Computed values

amorphous Ga-Zn oxide (Ga:Zn = 1:2), O atom (bonded to 2 Ga and 1 Zn; 3.49 Å from the defect) at an O vacancy (charge +2; the missing O was bonded to 4 Zn; nearest metals Zn at 2.2 Å, Zn at 2.6 Å, Zn at 3.0 Å, Ga at 3.1 Å and Zn at 3.2 Å) by DFT-r2SCAN (remark: such values missed their lab check; a learned potential made the glass; the sign means little, as η is near 1) => quadrupole coupling C_Q of ¹⁷O -3.83 MHz, field-gradient asymmetry η 0.97